Calculated properties

| crystal | system | theory | remark | result |
|---|---|---|---|---|
| N-incorporated SiO2 on Si(001) | Si atom (bonded to 4 O at 1.61 to 1.63 Å; bonded to the added O; 1.6 Å into the amorphous SiO2 from the interface) at an N dangling bond (backed by two Si) with O in place of the N (charge 0; 1.9 Å into the amorphous SiO2 from the interface) in a stack | PBEsol ΔSCF on HSE06 geometries | atoms' shifts narrowly missed their lab check; one small model of the interface; the frozen core made Si's shifts 12% too large in test molecules | core-level Si 2p binding-energy shift (relative to the same atom without the defect) 0.40 eV; initial-state part of the Si 2p shift (relative to the same atom without the defect) 0.32 eV; final-state (screening) part of the Si 2p shift (relative to the same atom without the defect) 0.08 eV |
| nitrided SiO2 on the polar faces of 4H-SiC | Si atom (bonded to 2 O at 1.56 to 1.61 Å, 1 H at 1.65 Å and 1 N at 1.66 Å; 3.0 Å from the defect's centre; 1.4 Å into the amorphous SiO2 from the interface at the Si face (0001) of 4H-SiC) at an O vacancy (charge +2; 2.0 Å into the amorphous SiO2 from the interface at the Si face (0001) of 4H-SiC) in a stack | HSE06 ΔSCF | atoms' shifts narrowly missed their lab check; one small model of the interface; atoms move off their sites; the frozen core made Si's shifts 12% too large in test molecules | core-level Si 2p binding-energy shift (relative to the same atom without the defect) 0.91 eV |